formula & case & functional & remark & W 4f7/2 XPS peak position on a Fermi-referenced binding-energy scale calibrated with one measured line [eV] & W 4f7/2 binding energy shift relative to the substrate peak [eV] \\
\hline
clean W(110) surface & surface W atom (bonded to H and 10 W, and to C of the adsorbate; level with the adsorbate-free surface's top heavy atom) beside reacted GaEt3 (split into C4H10Ga (on W) and C2H5 (on W)), adsorbed at an areal density of 0.88/nm² & RPBE ΔSCF on r2SCAN+rVV10 geometries & its lab check passed, but had no case like this; other products may be lower & 31.27 & -0.12 \\